Compound & Space group & System & Functional & Remark & Isotropic ²⁹Si hyperfine parameter A_iso [MHz] & Anisotropic HF interaction constant b for ²⁹Si (defined by A∥ = a + 2b) [MHz] \\
\hline
3C-silicon carbide & F-43m & N–C complex (N_C–C_Si), 3C polytype, charge 0, spin 1/2, about C3v symmetry, nucleus: Si with 4 C at 1.87 to 1.91 Å, 2.66 Å from the atom with the most spin, mean of 3 alike & DFT-HSE06 & the isotropic part lacks core polarization & -46.5 & -2.99 \\